First-principles data

At the MACE-MPA-0 (machine-learned potential) level, HgHfCO in P3m1 (remark: without LO-TO splitting) shows a highest-frequency Γ mode without LO–TO splitting of 508 cm^-1.
According to PBE, InAlO3 in #161 (remark: without LO-TO splitting) has a highest-frequency Γ mode without LO–TO splitting of 656 cm^-1.
At the PET-MAD-S 1.6 (machine-learned potential) level, ZrRuSi2 in #26 (remark: without LO-TO splitting) shows a highest-frequency Γ mode without LO–TO splitting of 402 cm^-1.
According to PBE, Pd2Si in #62 (remark: without LO-TO splitting) has a highest-frequency Γ mode without LO–TO splitting of 406 cm^-1.